Simulation summary

A (110) slab of tetragonal Al3Sc2La (space group P4/mmm) (12.2 Å slab) was studied in HSE12s+SOC, where its work function Φ equals 3.46 eV.
Within rVV10, a neutral Se vacancy (VSe) (site 2 of 4) in orthorhombic Mo3WSe8 (space group Imm2) (pure-element reservoirs, 24-atom supercell) is found to have an E_form of 2.85 eV.
A sheet of Zr4SnSe10 (space group C2/m) (1 layer) was studied in HSE06+D3, where its calculated lowest direct band-gap energy E_dir equals 1.374 eV.
Within HSE06 hybrid DFT, a (010) slab of orthorhombic In3Ir2TiZr2 (space group Amm2) (12.9 Å slab) is found to have a density of states within about 0.2 eV of the Fermi energy of 0.495 states/eV per atom.